DFT results

| Formula | Case | Method | Result |
|---|---|---|---|
| transition state of the gas-phase ligand exchange SiHCl3 + Al(N(CH3)2)3 → SiHCl2N(CH3)2 + Al(N(CH3)2)2Cl | singlet path | ωB97X-D3(BJ) | r(Al–Cl) for the bond being formed 2.63 Å; forming-bond Al-Cl Mayer BO 0.28 |
| product complex of the vapor-phase ligand redistribution SiH2Cl2 + AlI3 → SiH2ClI + AlClI2 | singlet | ωB97X-D3(BJ) | aluminum–chlorine distance for the bond that the reaction forms 2.12 Å; Al-Cl Mayer bond order (bond formed by the reaction) 1.12 |
| gaseous AlCl(NEtMe) | name: chloro(ethylmethylamido)aluminium | ωB97X-D3(BJ) | Al–Cl interatomic distance 2.123 Å; Al–N interatomic distance 1.782 Å; Cl–Al–N valence angle 116 deg |
| product complex of the vapor-phase ligand redistribution MoCl5 + AlI3 → MoCl4I + AlClI2 | doublet | ωB97X-D3(BJ) | aluminum–chlorine distance for the bond that the reaction forms 2.22 Å; Al-Cl Mayer bond order (bond formed by the reaction) 0.74 |